trigonal Cs₃AcV₂S₈ (P-3m1); r²SCAN+rVV10; average QTAIM charge of Cs: 0.84 e; average QTAIM charge of Ac: 2.08 e; average QTAIM charge of V: 1.64 e; average QTAIM charge of S: -0.98 e
orthorhombic BaCeCuTe₃ (Cmcm); r²SCAN+rVV10; average QTAIM charge of Ba: 1.42 e; average QTAIM charge of Ce: 1.67 e; average QTAIM charge of Cu: 0.15 e; average QTAIM charge of Te: -1.08 e
monoclinic Fe₃O(TeO₃)₃Cl (P2₁/c); r²SCAN+U; average QTAIM charge of Fe: 1.97 e; average QTAIM charge of Te: 2.40 e; average QTAIM charge of Cl: -0.67 e; average QTAIM charge of O: -1.24 e
monoclinic NiPd₂Se₆ (C2/m); r²SCAN+rVV10; average QTAIM charge of Ni: 0.51 e; average QTAIM charge of Pd: 0.31 e; average QTAIM charge of Se: -0.19 e
tetragonal ScMgHf₂N (P4/mmm); r²SCAN; average QTAIM charge of Sc: 1.28 e; average QTAIM charge of Mg: 1.43 e; average QTAIM charge of Hf: -0.25 e; average QTAIM charge of N: -2.21 e
HfTa2Si2 (P4/mbm); r²SCAN; average QTAIM charge of Hf: 1.24 e; average QTAIM charge of Ta: 0.68 e; average QTAIM charge of Si: -1.31 e
hexagonal Sr₂Mn₁₂P₇ (P-6); r²SCAN; average QTAIM charge of Sr: 1.32 e; average QTAIM charge of Mn: 0.63 e; average QTAIM charge of P: -1.45 e
orthorhombic CaMg₃Ag (Cmmm); r²SCAN; average QTAIM charge of Ca: 1.30 e; average QTAIM charge of Mg: 0.63 e; average QTAIM charge of Ag: -3.20 e
Nb12IrAu3 (Pmmm); r²SCAN; average QTAIM charge of Nb: 0.63 e; average QTAIM charge of Ir: -2.18 e; average QTAIM charge of Au: -1.81 e
monoclinic MgFe₃O(PO₄)₃ (P2₁/m); r²SCAN+U; average QTAIM charge of Mg: 1.81 e; average QTAIM charge of Fe: 2.01 e; average QTAIM charge of P: 3.89 e; average QTAIM charge of O: -1.50 e
tetragonal YB₂C₂ (I4/mcm); r²SCAN; average QTAIM charge of Y: 1.86 e; average QTAIM charge of B: 1.72 e; average QTAIM charge of C: -2.65 e
Pt2SnSb (P-6m2); r²SCAN; average QTAIM charge of Pt: -0.81 e; average QTAIM charge of Sn: 0.95 e; average QTAIM charge of Sb: 0.68 e
tetragonal La₂Zn (I4/mmm); r²SCAN; average QTAIM charge of La: 0.66 e; average QTAIM charge of Zn: -1.31 e
tetragonal HfCoSi (P4/nmm); r²SCAN; average QTAIM charge of Hf: 1.50 e; average QTAIM charge of Co: -0.61 e; average QTAIM charge of Si: -0.89 e
MnPd4Bi (C2/m); r²SCAN; average QTAIM charge of Mn: 0.91 e; average QTAIM charge of Pd: -0.35 e; average QTAIM charge of Bi: 0.49 e
orthorhombic Ti₇Rh (Immm); r²SCAN; average QTAIM charge of Ti: 0.31 e; average QTAIM charge of Rh: -2.16 e
orthorhombic Mg₃GaSn₂ (Cmmm); r²SCAN; average QTAIM charge of Mg: 1.48 e; average QTAIM charge of Ga: -1.09 e; average QTAIM charge of Sn: -1.68 e
tetragonal SrCe₂S₄ (I-42d); r²SCAN; average QTAIM charge of Sr: 1.51 e; average QTAIM charge of Ce: 1.88 e; average QTAIM charge of S: -1.32 e
monoclinic CaCo₄O₈ (C2/m); r²SCAN+U; average QTAIM charge of Ca: 1.67 e; average QTAIM charge of Co: 1.59 e; average QTAIM charge of O: -1.00 e
tetragonal Cs₂PoI₄ (I4/mmm); r²SCAN+rVV10; average QTAIM charge of Cs: 0.82 e; average QTAIM charge of Po: 0.54 e; average QTAIM charge of I: -0.55 e
orthorhombic MnGaSe₃ (Pnma); r²SCAN; average QTAIM charge of Mn: 1.20 e; average QTAIM charge of Ga: 1.06 e; average QTAIM charge of Se: -0.75 e
cubic Yb (Im-3m); r²SCAN; average QTAIM charge of Yb: 0.00 e
tetragonal Sr₅Ag₄Zn (P4/mmm); r²SCAN; average QTAIM charge of Sr: 1.28 e; average QTAIM charge of Ag: -1.28 e; average QTAIM charge of Zn: -1.25 e
hexagonal RaTiSi₃O₉ (P-6c2); r²SCAN; average QTAIM charge of Ra: 1.74 e; average QTAIM charge of Ti: 2.46 e; average QTAIM charge of Si: 3.33 e; average QTAIM charge of O: -1.58 e